Calculated properties

Task: estimate the HSE06 result for Ag_Ir in SrIr2Ge2 [I4/mmm, #139] (1 in 10).
Answer: density of states within about 0.4 eV of the Fermi level 0.296 states/eV per atom

Q: What does r2SCAN+rVV10 give for Sc_i^{0} in Sc5GeSe5 [P-1, #2] (33-atom cell)?
A: The density of states within about 0.4 eV of the Fermi level is 0.350 states/eV per atom.

Q: What does HSE06 give for LiTi3O6 [R3, #146]?
A: The density of states within about 0.4 eV of the Fermi level is 0.086 states/eV per atom, the spin polarisation near the Fermi level is 46.82 % and the largest spin moment on one atom is 0.511 μB.

Q: What does HSE06 give for Sc substituting for Sb in rhombohedral Sb [R-3m] (6.25% Sc)?
A: The density of states within about 0.4 eV of the Fermi level is 0.115 states/eV per atom.

Task: estimate the rVV10 result for Te_Ta in 2H-TaSe2 [P63/mmc, #194] (1 in 8) (remark: doubtful: the cells may differ in a second way, such as a distortion that only some of them made, so their differences needn't come from the stated change).
Answer: density of states within about 0.4 eV of the Fermi level 0.577 states/eV per atom

Q: What does r²SCAN give for Co_Al in Y3AlN [Pm-3m, #221] (1 in 7)?
A: The density of states within about 0.4 eV of the Fermi level is 0.398 states/eV per atom, the spin polarisation near the Fermi level is -3.18 %, the net spin moment of the cell is 1.581 μB and the largest spin moment on one atom is 2.089 μB.

Q: What does GGA-PBEsol give for Cd substituting for Zn (8-fold site) in Ca2Zn3Ga4Sn [C222] (1 in 9)?
A: The density of states within about 0.4 eV of the Fermi level is 0.256 states/eV per atom.

Q: What does r²SCAN give for V_Sc^{0} (14-fold site) in Sc4IrCu2Zn [R-3m, #166] (32-atom cell)?
A: The density of states within about 0.4 eV of the Fermi level is 0.630 states/eV per atom.

Q: What does r²SCAN give for Mn_Ni (site 4 of 4) in MoNi9Al2 [P4/mmm, #123] (5.56% Mn)?
A: The density of states within about 0.4 eV of the Fermi level is 0.620 states/eV per atom, the spin polarisation near the Fermi level is -24.11 %, the net spin moment of the cell is 2.688 μB and the largest spin moment on one atom is 2.754 μB.

Task: estimate the r2SCAN+rVV10 result for Pb_Al in γ-TiAl (1 in 16).
Answer: density of states within about 0.4 eV of the Fermi level 0.771 states/eV per atom

Task: estimate the HSE06 result for Pt_Ni^{0} in Pt2NiCu5 [Pbam, #55] (32-atom cell).
Answer: density of states within about 0.4 eV of the Fermi level 0.349 states/eV per atom

Task: estimate the GGA-PBEsol result for W substituting for Mo in MoCu2Al6 [P-3m1] (1 in 4).
Answer: density of states within about 0.4 eV of the Fermi level 0.430 states/eV per atom

Q: What does HISS give for V_Sc^{0} in ScGe3 [Cmcm, #63] (32-atom cell)?
A: The density of states within about 0.4 eV of the Fermi level is 0.307 states/eV per atom.

Q: What does r²SCAN give for Bi_Sn (site 2 of 2) in CaLaRu2Sn2 [P4mm, #99] (1 in 8)?
A: The density of states within about 0.4 eV of the Fermi level is 0.554 states/eV per atom.

Task: estimate the r²SCAN result for InGa5Sb3Bi2As [Pmm2, #25].
Answer: density of states within about 0.4 eV of the Fermi level 0.043 states/eV per atom and energy of mixing from InGa5Sb3As3 and InGa5Sb3Bi3 in the Pmm2 structure 6.869 meV/atom

Task: estimate the AM05 result for a neutral Ca vacancy in Ca2Cu3AlGe4 [P-4m2] (30-atom cell).
Answer: density of states within about 0.4 eV of the Fermi level 0.312 states/eV per atom

Task: estimate the r²SCAN result for V_Sn^{0} (site 1 of 3) in Ni2InSn [Pmm2, #25] (24-atom cell).
Answer: density of states within about 0.4 eV of the Fermi level 0.513 states/eV per atom

Q: What does SCAN+rVV10 give for Ti8Ru6CuAg [Fmm2]?
A: The density of states within about 0.4 eV of the Fermi level is 0.570 states/eV per atom.

Q: What does r²SCAN give for V_Ni^{0} (site 2 of 3) in PtNi6AgAl8 [Cmmm, #65] (32-atom cell)?
A: The density of states within about 0.4 eV of the Fermi level is 0.342 states/eV per atom.

Q: What does rev-vdW-DF2 give for Pd_i^{0} in MgPd4As2 [P1, #1] (28-atom cell)?
A: The density of states within about 0.4 eV of the Fermi level is 0.364 states/eV per atom.

Task: estimate the r2SCAN+D3(BJ) result for As_Te in Sc2GeTe [R-3m, #166] (1 in 7).
Answer: density of states within about 0.4 eV of the Fermi level 0.246 states/eV per atom

Task: estimate the BEEF-vdW result for V_Rh^{0} (5-fold site) in LaRh2P2 [I4/mmm, #139] (30-atom cell).
Answer: density of states within about 0.4 eV of the Fermi level 0.446 states/eV per atom

Task: estimate the HISS result for Mo_W in Ti2WC2 [R3m, #160] (25% Mo).
Answer: density of states within about 0.4 eV of the Fermi level 0.174 states/eV per atom

Q: What does TM give for S_P (next to 4 Nb, 4 P and 1 Ta) in TaNbSi2P2 [P4mm, #99] (1 in 16)?
A: The density of states within about 0.4 eV of the Fermi level is 0.241 states/eV per atom.

Task: estimate the HSE06 result for Pb_Ru in B2 RuSi (6.25% Pb).
Answer: density of states within about 0.4 eV of the Fermi level 0.225 states/eV per atom

Task: estimate the rMS-RPBEl result for Zr_Ta (site 2 of 2) in K2BaTa3O9 [P-3m1, #164] (1 in 6).
Answer: density of states within about 0.4 eV of the Fermi level 0.118 states/eV per atom

Q: What does SCAN+rVV10 give for O_N in Ca2N [R-3m, #166] (1 in 16)?
A: The density of states within about 0.4 eV of the Fermi level is 0.286 states/eV per atom.

Q: What does HSE06 give for V_N^{0} (site 3 of 5) in Hf3Nb4C2N5 [Cm, #8] (42-atom cell)?
A: The density of states within about 0.4 eV of the Fermi level is 0.269 states/eV per atom.

Task: estimate the WC result for L12 AuCu3 [Pm-3m].
Answer: density of states within about 0.4 eV of the Fermi level 0.270 states/eV per atom

Q: What does r²SCAN give for Pb_Si in VSi2 [I4/mmm, #139] (1 in 18)?
A: The density of states within about 0.4 eV of the Fermi level is 0.419 states/eV per atom.

Q: What does r²SCAN give for Sb_Si (site 2 of 3) in Fe11Si5 [Pm-3m, #221] (5% Sb)?
A: The density of states within about 0.4 eV of the Fermi level is 0.782 states/eV per atom, the spin polarisation near the Fermi level is -29.75 %, the net spin moment of the cell is 79.63 μB and the largest spin moment on one atom is 2.752 μB.

Task: estimate the r2SCAN+SOC result for Ta3NbV2C6 [P4mm, #99].
Answer: density of states within about 0.4 eV of the Fermi level 0.439 states/eV per atom